Simulation summary

At the ωB97M-V/C-PCM//B3LYP-D4 level, the wet-etch step in which aqueous NH₂OH, reacting through its O, breaks the Si-O bond of Si(OH)₃-OSiH₃ (cluster model for SiO₂) (3 further explicit waters, etchant at 1 mol/L, associative path) (remark: this method missed its lab check) shows a Δ‡G at 25 °C (greatest increase from the reactants or any preceding local minimum) of 88.2 kJ/mol and a log10 of the per-bond transition state theory rate in s⁻¹ at 25 °C in 1 M etchant of -2.7.
At the ωB97M-V/C-PCM//B3LYP-D4 level, Si-C bond breaking in the Si(OH)₃-CH₂SiH₃ model cluster for SiC or SiCO (etch species: HF₂⁻, solvent: water) (2 further explicit waters, etchant at 1 mol/L, associative path) (remark: this method missed its lab check) shows a Δ‡G at 25 °C (greatest increase from the reactants or any preceding local minimum) of 141.5 kJ/mol and a log10 of the per-bond transition state theory rate in s⁻¹ at 25 °C in 1 M etchant of -12.0.
According to ωB97M-V/C-PCM//B3LYP-D4, the aqueous cleavage of the Ga-O bond of Ga(OH)2(H2O)-OGa(OH)2(H2O) (a cluster model of Ga2O3) by oxalic acid (3 further explicit waters, etchant at 1 mol/L, an alternative to the lowest path found, a path on which the metal first binds the new group) (remark: this method missed its lab check; rough, as a constrained structure stands in for a saddle; the metal has fewer neighbors than in many solids, so may react far more easily than its film; the metal may hold too few waters; ωB97M-V's barriers on metals are below measured ones; forms with a further bridge, which can be much lower, were left out) has a Δ‡G at 25 °C (greatest increase from the reactants or any preceding local minimum) of 76.7 kJ/mol.
At the PBE0-D3(BJ)/SMD//B3LYP-D4 level, the attack of aqueous HF₂⁻ on the SiGe cluster model Si(GeH₃)₂(OH)-SiH₃ with cleavage of the Si–Si bond (3 further explicit waters, etchant at 1 mol/L, an alternative to the lowest path found, associative path) (remark: this method missed its lab check) shows a Δ‡G at 25 °C (greatest increase from the reactants or any preceding local minimum) of 84.9 kJ/mol.
According to ωB97M-V/C-PCM//B3LYP-D4, the oxidation of the Si–Si bond in the silicon cluster model Si(SiH₃)(OH)F-SiH₃ by HO₂⁻ in aqueous solution (3 further explicit waters, etchant at 1 mol/L, multistep oxidation) (remark: this method missed its lab check) has a Δ‡G at 25 °C (greatest increase from the reactants or any preceding local minimum) of 36.9 kJ/mol and a log10 of the per-bond transition state theory rate in s⁻¹ at 25 °C in 1 M etchant of 6.3.
According to PBE0-D3(BJ)/SMD//B3LYP-D4, the aqueous cleavage of the Ge-O bond of GeF3-OSiH3 (a cluster model of SiGe's oxide) by water (3 further explicit waters, in pure water, an alternative to the lowest path found, associative path) (remark: this method missed its lab check; rough, as a constrained structure stands in for a saddle) has a Δ‡G at 25 °C (greatest increase from the reactants or any preceding local minimum) of 44.8 kJ/mol.
At the r2SCAN-D4/SMD//B3LYP-D4 level, the reaction of B(OH)₂–NHSiH₃ (model compound for SiBN) with HF and the H₃O⁺ ion that cleaves the B–N linkage in water (3 further explicit waters, etchant at 1 mol/L, its parts already together, associative path) (remark: this method missed its lab check) shows a Δ‡G at 25 °C (greatest increase from the reactants or any preceding local minimum) of 36.9 kJ/mol and a per-bond log10 TST rate (rate in s⁻¹) for 1 M preassociated etchant at T = 25 °C of 6.3.
According to PBE0-D3(BJ)/SMD//B3LYP-D4, acid-promoted hydrolysis of the Si–C linkage in Si(OH)₃–CH₂SiH₃ (model compound for SiC or SiCO) with aqueous H₃O⁺ (1 further explicit water, etchant at 1 mol/L, an alternative to the lowest path found, direct path with no adduct) (remark: this method missed its lab check; with so few waters the separated reactants lie too high, so the etchant seems too reactive) has a Δ‡G at 25 °C (greatest increase from the reactants or any preceding local minimum) of 143.2 kJ/mol.
At the PBE0-D3(BJ)/SMD//B3LYP-D4 level, the aqueous cleavage of the Hf-O bond of Hf(OH)3-OAl(OH)2(H2O) (a cluster model of doped or mixed HfO2) by HF (3 further explicit waters, etchant at 1 mol/L, a path on which the metal first binds the new group) (remark: this method missed its lab check; the metal has fewer neighbors than in many solids, so may react far more easily than its film; the metal may hold too few waters; ωB97M-V's barriers on metals are below measured ones; forms with a further bridge, which can be much lower, were left out) shows a Δ‡G at 25 °C (greatest increase from the reactants or any preceding local minimum) of 52.7 kJ/mol and a log10 of the per-bond transition state theory rate in s⁻¹ at 25 °C in 1 M etchant of 3.6.
At the r2SCAN-D4/SMD//B3LYP-D4 level, the aqueous oxidation of the Si-Si bond of SiH3-SiH3 (a cluster model of silicon) by H2O2 with H3O⁺ (3 further explicit waters, etchant at 1 mol/L, its parts already together, one-step oxidation) (remark: this method missed its lab check) shows a Δ‡G at 25 °C (greatest increase from the reactants or any preceding local minimum) of 82.5 kJ/mol and a per-bond log10 TST rate (rate in s⁻¹) for 1 M preassociated etchant at T = 25 °C of -1.7.
According to r2SCAN-D4/SMD//B3LYP-D4, the aqueous reaction of H₃PO₄ with Si(NH₂)(OH)₂–NH₂ (a molecular model of silicon nitride) to cleave the Si–N linkage (3 further explicit waters, etchant at 1 mol/L, an alternative to the lowest path found, associative path) (remark: this method missed its lab check; ωB97M-V's Si-N barriers are far below those from measured etch rates) has a Δ‡G at 25 °C (greatest increase from the reactants or any preceding local minimum) of 35.8 kJ/mol.
At the LC-ωPBE-D3(BJ)/SMD//B3LYP-D4 level, the aqueous cleavage of the Si-Si bond of Si(OSiH3)3-SiH3 (a cluster model of silicon under its native oxide) by water (3 further explicit waters, in pure water, associative path) (remark: this method missed its lab check) shows a Δ‡G at 25 °C (greatest increase from the reactants or any preceding local minimum) of 126.5 kJ/mol and a lg(k/s⁻¹) per bond from Eyring theory in pure H2O at 25 °C of -9.4.
At the LC-ωPBE-D3(BJ)/SMD//B3LYP-D4 level, the reaction in which aqueous H₂O₂ retains its O–O bond while splitting the Ge–N bond of a Ge(OH)₃-NHGe(OH)₃ cluster mimicking an oxidized germanium nitride surface (3 further explicit waters, etchant at 1 mol/L, associative path) (remark: this method missed its lab check) shows a Δ‡G at 25 °C (greatest increase from the reactants or any preceding local minimum) of 59.7 kJ/mol and a log10 of the per-bond transition state theory rate in s⁻¹ at 25 °C in 1 M etchant of 2.3.
According to ωB97M-V/SMD//B3LYP-D4, the aqueous cleavage of the Ge-O bond of Ge(OH)F2-OGe(OH)3 (a cluster model of GeO2) by acid hydrolysis with H3O⁺ (3 further explicit waters, etchant at 1 mol/L, an alternative to the lowest path found, associative path) (remark: this method missed its lab check; probably too high, as the hydronium must stay beside the bond) has a Δ‡G at 25 °C (greatest increase from the reactants or any preceding local minimum) of 55.8 kJ/mol.
According to DLPNO-CCSD(T)/CBS//B3LYP-D4 plus ωB97M-V/SMD solvation, Si–N scission by OH⁻(aq) in SiH₂(NH₂)-NHSiH₃ (H-rich nitride/polysilazane cluster model) (3 further explicit waters, etchant at 1 mol/L, an alternative to the lowest path found, associative path) (remark: this method missed its lab check; ωB97M-V's Si-N barriers are far below those from measured etch rates) has a Δ‡G at 25 °C (greatest increase from the reactants or any preceding local minimum) of 56.3 kJ/mol.
According to r2SCAN-D4/SMD//B3LYP-D4, H₃O⁺-promoted hydrolysis of the Ge–Cl bond of Ge(OH)₃-Cl in aqueous acid (3 further explicit waters, etchant at 1 mol/L, associative path) (remark: this method missed its lab check; probably too high, as the hydronium must stay beside the bond) has a Δ‡G at 25 °C (greatest increase from the reactants or any preceding local minimum) of 69.9 kJ/mol and a log10 of the per-bond transition state theory rate in s⁻¹ at 25 °C in 1 M etchant of 0.6.